DFT results

## triclinic Hg2Zn2MgSe2Te3 (P1, triclinic)
PET-MAD-S 1.6+D3(BJ) (machine-learned potential) results
Debye temperature from elastic constants: 180.8 K

## cubic PbZn3Se4 (Pm-3m, cubic)
HISS results
Debye temperature from elastic constants: 262.6 K

## rhombohedral CaSrCsO6I (R3, rhombohedral)
GGA-PBEsol results
Debye temperature from elastic constants: 309.9 K

## orthorhombic GaInSb2 (Pmc21, orthorhombic)
PET-MAD-S 1.6 (machine-learned potential) results
Debye temperature from elastic constants: 217.4 K

## monoclinic Zn6CuRuCa2 (C2/m, monoclinic)
PET-OMat-S (machine-learned potential) results
Debye temperature from elastic constants: 207.3 K

## orthorhombic V3Ta3N10 (Amm2, orthorhombic)
MACE-MPA-0 (machine-learned potential) results
Debye temperature from elastic constants: 482.9 K

## rhombohedral Lu4Sr2BaO9 (R3, rhombohedral)
MACE-MPA-0 (machine-learned potential) results
Debye temperature from elastic constants: 369.3 K

## monoclinic InSc2Mg (C2/m, monoclinic)
GGA-PBEsol results
Debye temperature from elastic constants: 352.4 K

## orthorhombic AlScGa4Y2N8 (Amm2, orthorhombic)
PET-OMAD-S (machine-learned potential) results
Debye temperature from elastic constants: 475.3 K

## trigonal CaMg2PBi (P3m1, trigonal)
GGA-PBEsol results
Debye temperature from elastic constants: 296.4 K

## orthorhombic Sn2Ba2S3O3 (Fmmm, orthorhombic)
SevenNet-l3i5 (machine-learned potential) results
Debye temperature from elastic constants: 343.0 K

## monoclinic Sr6N2OF3 (C2/m, monoclinic)
GGA-PBEsol results
Debye temperature from elastic constants: 336.1 K

## orthorhombic Mg2SeS (Fmm2, orthorhombic)
r²SCAN results
Debye temperature from elastic constants: 219.7 K

## Zn2Si2AsP3 (C2)
PET-OMAD-S (machine-learned potential) results
Debye temperature from elastic constants: 446.2 K

## SrMgAgZn (R3m)
GGA-PBEsol results
Debye temperature from elastic constants: 219.9 K

## orthorhombic Ag3Co5 (Cmmm, orthorhombic)
GGA-PBEsol results
Debye temperature from elastic constants: 375.9 K

## monoclinic Si2Ge3C3 (Cm, monoclinic)
GFN1-xTB (tight binding) results
Debye temperature from elastic constants: 559.0 K

## orthorhombic Al3Zr5 (Fmmm, orthorhombic)
MACE-MPA-0 (machine-learned potential) results
Debye temperature from elastic constants: 343.3 K

## orthorhombic AgRaLiAs2 (F222, orthorhombic)
GGA-PBEsol results
Debye temperature from elastic constants: 254.4 K

## NaSrPb3B3N6 (R-3m)
GGA-PBEsol results
Debye temperature from elastic constants: 328.0 K

## Ni5PtAl2 (I4/mmm)
EAM (force field) results
Debye temperature from elastic constants: 305.9 K

## triclinic GaZn3Sr3 (P-1, triclinic)
GGA-PBEsol results
Debye temperature from elastic constants: 213.2 K

## orthorhombic Na2KP (Pmmn, orthorhombic)
GGA-PBEsol results
Debye temperature from elastic constants: 271.2 K

## tetragonal AgCsBr3 (I4/mmm, tetragonal)
PET-OMat-S (machine-learned potential) results
Debye temperature from elastic constants: 101.0 K

## orthorhombic YbCs2BrCl3 (Immm, orthorhombic)
r²SCAN results
Debye temperature from elastic constants: 148.7 K

## orthorhombic Ga2PSb (Pmn21, orthorhombic)
r²SCAN results
Debye temperature from elastic constants: 333.7 K

## orthorhombic Sc3AsSeS (Imm2, orthorhombic)
PET-OMAD-S (machine-learned potential) results
Debye temperature from elastic constants: 417.0 K

## rhombohedral InZn2Sr (R3m, rhombohedral)
GGA-PBEsol results
Debye temperature from elastic constants: 245.0 K

## AlYO3 (C2/m)
SevenNet-0 (machine-learned potential) results
Debye temperature from elastic constants: 508.9 K

## triclinic GaInSe2 (P-1, triclinic)
PET-OMat-S (machine-learned potential) results
Debye temperature from elastic constants: 137.6 K

## CaPb2 (Pnma)
PET-MAD-S 1.6 (machine-learned potential) results
Debye temperature from elastic constants: 112.2 K

## Cs2K2HgSb2 (R-3m)
GGA-PBEsol results
Debye temperature from elastic constants: 95.92 K